When CuRh3 (Pm-3m) is calculated with rSCAN (remark: doubtful: it includes the strain energy of another functional's geometry), the ΔH_mix from the Fm-3m end members Rh and Cu is 93.12 meV/atom.
We ran r²SCAN on CuRh (P4/mmm) (remark: doubtful: it includes the strain energy of another functional's geometry) and found that its ΔH_mix from the Fm-3m end members Rh and Cu is 146.7 meV/atom.